Crystal  Space group  Theory  Remark  ΔE_mix vs. P-1 NbS3 and P-1 VS3 [meV/atom]
NbV3S12  P1  vdW-DF2  doubtful: it includes the strain energy of another functional's geometry  11.13